Crystal; Symmetry; Case; Functional; Remark; Formation energy [eV]
NbGaF6; No. 149; neutral gallium self-interstitial (Ga_i), supercell size: 24 atoms, reference: pure elements; SevenNet-0 (machine-learned potential); doubtful: it relaxed to a cell whose proportions differ from the given one's by over 8%; -0.01
Cd2SnSiO6; No. 146; neutral cadmium antisite on the tin site (Cd_Sn), supercell size: 40 atoms, reference: pure elements; SevenNet-0 (machine-learned potential); -; 4.43
Ca2Pd4AlGe3; No. 115; neutral palladium vacancy (V_Pd) (site 3 of 3), supercell size: 30 atoms, reference: pure elements; DFT-PBEsol; -; 1.85
Ga3Al5As8; No. 25; neutral arsenic vacancy (V_As) (site 5 of 6), supercell size: 64 atoms, reference: pure elements; vdW-DF2; doubtful: it includes the strain energy of another functional's geometry; 2.69
Ga4P2AsSb; No. 6; neutral gallium antisite on the phosphorus site (Ga_P) (site 1 of 2), supercell size: 32 atoms, reference: pure elements; PET-OMat-S (machine-learned potential); -; 1.59
Co2Al3; No. 139; neutral aluminum vacancy (V_Al) (next to 9 Al and 5 Co), 25-atom supercell, Al-rich conditions; PET-OMat-S (machine-learned potential); -; 1.50
Hf2ZrCo2Si3; No. 63; neutral silicon vacancy (V_Si) (next to 2 Co, 4 Hf and 3 Zr), supercell size: 48 atoms, reference: pure elements; DFT-HSE06; doubtful: it includes the strain energy of another functional's geometry; 4.15
In4AlN2As3; No. 1; neutral arsenic vacancy (V_As) (site 1 of 3), supercell size: 30 atoms, reference: pure elements; SevenNet-0 (machine-learned potential); -; 0.24